DFT results

[PBEsol ΔSCF on HSE06 geometries] m-phase HfO2(001) on an amorphous SiO2 layer, O atom (bonded to 3 Hf at 2.02 to 2.09 Å; 2.5 Å from the defect's centre; 3.3 Å into the monoclinic HfO2 from the interface) at an O vacancy (charge -1; spin moment 1 μB; 2.5 Å into the monoclinic HfO2 from the interface) in a stack (remark: atoms' shifts narrowly missed their lab check; one small model of the interface; the mean of any spin-split line): O 1s CLS vs. the same atom with the defect absent = -0.27 eV
[HSE06 on r²SCAN geometries] amorphous In-Ga-Zn oxide (In:Ga:Zn = 2:1:3), Zn atom (bonded to 4 O; 3.12 Å from the defect) at an O vacancy holding one H (charge -1; as H on metal; the missing O was bonded to 2 In, 1 Ga and 1 Zn; nearest metals In at 2.0 Å, In at 2.2 Å, Zn at 2.5 Å, Ga at 3.0 Å and Zn at 3.1 Å) (remark: such values missed their lab check; a learned potential made the glass; metals trap two of the electrons, and in HSE06 such forms are almost never as stable as charge +1): QCC C_Q for Zn-67 = 30.4 MHz
[optB88-vdW//rev-vdW-DF2] SiH2I2 adsorbed on Si-terminated tetragonal MoSi2(112) precovered with 1.8 C6H6 per nm², 1.65 nm² surface supercell (remark: the same calculation in rev-vdW-DF2 missed its lab check on clean surfaces): adsorption energy, with more negative values meaning stronger binding = -0.85 eV
[HSE06-D3(BJ)//r²SCAN+rVV10] bare monoclinic ZrO2(-111), reaction N2H4 → NHNH2* + H* (dissociative adsorption), 1.33 nm² surface cell (remark: r2SCAN+rVV10 missed its lab check on barriers; a higher saddle may lie on the way): reaction barrier with respect to the adsorbed initial state = 0.94 eV, energy of the activated complex with the isolated reactants taken as zero = -0.93 eV, reverse activation barrier E_a,r = 0.23 eV
[PBEsol on rescaled r²SCAN geometries] ScAl [Pm-3m, no. 221] (remark: not checked against measurements): bulk Sharvin conductance per unit area in the [1-10] direction at 300 K = 0.381 ×10¹⁵ S/m²
[r²SCAN on HSE06 geometries] hexagonal GaN, Co_Ga defect, charge +1, spin 5/2, about C3v symmetry, nucleus: N with 1 Co at 1.90 Å and 3 Ga at 1.99 Å, 1.9 Å from the atom with the most spin (remark: in a test radical the isotropic part was over 25% off the all-electron value): a_iso(¹⁴N) = 9.27 MHz, axial part b of the ¹⁴N hyperfine interaction (A∥ = a_iso + 2b) = 1.43 MHz
[RPBE on r²SCAN+rVV10 geometries] one Sc adatom on free-standing monolayer h-BN with a four-atom hole (one N and its three neighbours) whose 6 rim atoms each carry one H (remark: the same calculation in r2SCAN+rVV10 missed its lab check; a lower state that displaces an atom of the sheet isn't counted): depth of the deepest binding site below the free-atom energy (positive if bound) = -0.07 eV, relative energy of the deepest site (zero: adatom on pristine sheet) = 0.01 eV
[r²SCAN with half a core hole] amorphous oxide with a metal composition of In:Ga:Zn = 1:1:4, mean spectrum of 8 random O atoms, sample 6, generated by quenching, no defect introduced, smeared by 1 eV, energy axis anchored to the peak position measured for ZnO (remark: such values missed their lab check; a learned potential made the glass): onset energy of the oxygen K-edge NEXAFS spectrum at the 0.25 Mb level = 532.08 eV, spectral centroid E_c of the oxygen K-edge absorption in the range 528 to 548 eV = 538.95 eV, O K-edge XAS peak position (only peak) = 535.9 eV
[HSE06] monoclinic HfO2, F_O-Nb_Hf, charge -1, spin 1/2, on the O site with 3 Hf at a mean 2.08 Å, about C1 symmetry, nucleus: Nb with 6 O at 2.10 to 2.28 Å and 1 F at 2.24 Å, part of the defect and with the most spin (remark: this charge is never the stable one): ∫(ρ↑ − ρ↓) dV over the atom's Voronoi cell = 0.970 electrons, l = 0 projected spin population in the atom's PAW sphere = 0.004 electrons, site-projected net spin of p character (PAW sphere) = 0.008 electrons, N_d↑ − N_d↓ in the atom's PAW sphere = 0.930 electrons
[rev-vdW-DF2//r²SCAN+rVV10] fluorinated anatase TiO2(001), with 4.7 terminal F per nm², etch step HF(g) → F (on 1 Ti) + H (on 1 O), with the surface's Ti-F formed (HF splitting its H-F bond, starting over Ti and O), 1.28 nm² cell (remark: not checked against measurements; other bonds change too): reaction energy of the same dissociation from separated reactants to the lowest-energy product found (bonding may differ from the equation) = -0.82 eV
[HISS] H_i in a-In-Si-O (In:Si = 14:1), 152-atom cell, configuration 1, Fermi energy at the conduction band edge, ½H2 reference (remark: a learned potential made the glass; the activation energy is too high, to judge by measurements on In-Ga-Zn oxides): formation energy of the most stable site plus percolation barrier for migration, charge +1 = 0.23 eV
[DD-r²SCAN + one-dimensional multiphonon theory with HSE06 coupling] rutile SnO2 [P42/mnm], Hg on Sn's site, net spin 1 μB at charge +1 and 2 μB at charge 0 (remark: other routes probably dominate; such values missed their lab check badly, and real capture can be far faster): direct multiphonon electron capture cross-section at 300 K, charge state +1 = 2.8e-22 cm²
[harmonic transition-state theory on rev-vdW-DF2] the reaction Rh(CH3)(CO)2* + H* → Rh(CO)2* + CH4* on Rh(100) (remark: this method missed its lab check on barriers; the saddle is only one stage's, and another may be higher; DFT didn't follow the whole path): log10 of the forward rate constant in s⁻¹ at 200 °C, per site at unit coverages = 7.1, log10 of the forward rate constant in s⁻¹ at 300 °C, per site at unit coverages = 8.1, log10 of the forward rate constant in s⁻¹ at 400 °C, per site at unit coverages = 8.9, log10 of the reverse reaction rate per site in s⁻¹ at unit coverages and 300 °C = 5.8
[HISS] near-interfacial Cu_i defect in an a-Al2O3/a-InGaZnO4 stack, 1.2 Å deep in the amorphous InGaZnO4 measured from interface #1, number of O bonds 4 for charge +3 e and 3 for charge +1 e (remark: one site in one model; not converged with the cell's size): effective electron correlation energy, U_eff, of the defect in charge state +2 = 2.34 eV
[r2SCAN] non-crystalline In-Zn oxide of metal composition In:Zn = 5:1, O atom (bonded to 4 In; 3.42 Å from the defect) at interstitial H (charge -1; as a hydroxyl; nearest metals In at 2.6 Å, In at 3.0 Å, In at 3.0 Å, In at 3.3 Å and In at 3.3 Å) (remark: not checked against measurements; a learned potential made the glass; the structure isn't a minimum in HSE06; it may ionize in a larger cell; metals trap two of the electrons, and in HSE06 such forms are almost never as stable as charge +1; includes a lasting rearrangement of the glass; without the cell's charged background, about 0.2 eV higher per unit of positive charge; with the core hole its sign may differ): initial-state chemical shift of the O 1s binding energy from its mean in the defect-free film = 0.01 eV, initial-state ΔBE(O 1s) vs. the same atom without the defect = 0.01 eV
[r2SCAN] Nb2N [P-31m, no. 162], Cd_i defect (remark: not checked against measurements): dissolution energy of Cd, referenced to bulk Cd = 7.32 eV